DFT results

We ran LDA on a neutral missing Cd atom (site 1 of 3) in CdZnSSe (space group P3m1, #156) (36-atom cell) (remark: doubtful) and found that its net spin moment of the cell is 0.276 μB and its largest spin moment on one atom is 0.085 μB.
We ran PBE on S substituting for N in zinc-blende ScN (space group F-43m) (1 in 16) and found that its net spin moment of the cell is 0.995 μB and its largest spin moment on one atom is 0.057 μB.
We ran PBE+D3 on a neutral Al-on-N antisite in wurtzite AlN (space group P63mc) (36-atom cell) and found that its net spin moment of the cell is 2 μB and its largest spin moment on one atom is 1.051 μB.
We ran PBE on a Cu atom occupying a Zn lattice site in Mg$_2$ZnO$_3$ (space group C2/c, #15) (1 in 6) and found that its net spin moment of the cell is 1 μB and its largest spin moment on one atom is 0.570 μB.
We ran PBEsol on As substituting for Te in CdHg3Te4 (space group P-43m) (12.5% As) (remark: doubtful) and found that its net spin moment of the cell is 0.000 μB and its largest spin moment on one atom is 0.000 μB.
When a neutral missing Al atom in AlBN$_2$ (space group P3m1, #156) (under -1% of biaxial strain in the (0001) plane, 36-atom cell) is calculated with r2SCAN, the net spin moment of the cell is 3 μB and the largest spin moment on one atom is 0.559 μB.
When a neutral Mo-on-Ge antisite (next to 5 Ge, 2 Mo and 3 W) in WMo2Ge6 (space group C222) (36-atom cell) is calculated with PBE, the net spin moment of the cell is 0.008 μB and the largest spin moment on one atom is 0.003 μB.
When a Sn atom occupying an Al lattice site (site 2 of 3) in tohdite (HAl$_5$O$_8$) (1 in 10) is calculated with HSE06 (remark: doubtful), the net spin moment of the cell is 0.500 μB and the largest spin moment on one atom is 0.223 μB.
When an In atom occupying a Hf lattice site (site 2 of 2) in RuHf$_2$NbO$_8$ (space group Cmm2, #35) (1 in 4) is calculated with PBE, the net spin moment of the cell is 3 μB and the largest spin moment on one atom is 1.168 μB.
We ran HSE06 on a C atom occupying a N lattice site (site 3 of 3) in YSc$_2$N$_3$ (space group P$\bar{3}$m1, #164) (16.7% C) (remark: doubtful) and found that its net spin moment of the cell is 0.200 μB and its largest spin moment on one atom is 0.103 μB.
We ran HSEsol on a Br atom occupying a Se lattice site (next to 6 Sb) in BiSb$_3$Se$_3$Te$_3$ (space group Cm, #8) (1 in 9) (remark: doubtful) and found that its net spin moment of the cell is 0.499 μB and its largest spin moment on one atom is 0.044 μB.
We ran PBE on a neutral Ti vacancy (4-fold site) in Ti2Ni2AlP (space group R3m) (24-atom cell) (remark: doubtful) and found that its net spin moment of the cell is 0.371 μB and its largest spin moment on one atom is 0.046 μB.
When a Pb atom occupying an In lattice site in InGa$_3$Se$_3$S (space group P3m1, #156) (1 in 4) is calculated with vdW-DF (remark: doubtful: the moment doesn't fit the electron count, so bands are partly filled on this k-mesh), the net spin moment of the cell is 0.556 μB and the largest spin moment on one atom is 0.144 μB.
We ran PBEsol on Sb substituting for Be in BeF2 (space group P6222) (1 in 9) and found that its net spin moment of the cell is 1 μB.
When a neutral missing As atom (next to 4 Al) in GaAl$_4$As$_5$ (space group Imm2, #44) (30-atom cell) is calculated with HSE03 (remark: doubtful), the net spin moment of the cell is 0.500 μB and the largest spin moment on one atom is 0.030 μB.
We ran PBEsol on a neutral missing Mg atom in MgCdS$_2$ (space group P3m1, #156) (36-atom cell) and found that its net spin moment of the cell is 1.973 μB and its largest spin moment on one atom is 0.341 μB.